First-principles data

| Crystal | Symmetry | Theory | Electron effective mass me* at 7° from the (001) normal [m_e] | Effective electron mass in the b direction [m_e] | Effective electron mass at 7° to the a direction [m_e] |
|---|---|---|---|---|---|
| Na3Sc2(PO4)3 | Cc | DFT-r2SCAN | 7.1 | 11 | 12 |